First-principles data

compound	space group	functional	V/N [Å^3/atom]
LiAcIrO$_5$	C2/c	r2SCAN meta-GGA	12.8